First-principles data

zircon-type holmium chromate; r2SCAN+U; r²SCAN+U fraction of the positive part of CTE(300 K) compensated by modes with γi < 0 23 %; average linear thermal expansivity at T = 300 K from a full QHA calculation with r2SCAN+U 3.8 ppm/K